Compound; Space group; Functional; Elastic Debye temperature [K]
Ba2AlNbO6; Fm-3m, cubic; r²SCAN; 572.6